Simulation summary

| formula | space group | system | functional | net magnetic moment [μB/atom] |
|---|---|---|---|---|
| orthorhombic DySBr | Pmmn, No. 59 | 2D sheet, 2L | HSE06+D3(BJ) | 1.67 |
| tetragonal Mn2ZrGe2 (100) surface | I4/mmm, No. 139 | t_film = 3.8 Å | HSE06 | 1.62 |
| tetragonal FePd2Au | P4/mmm, No. 123 | - | PBEsol+SOC | 0.90 |
| NpSe3 | P21/m | sheet, 1 layer | HSEsol | 0.75 |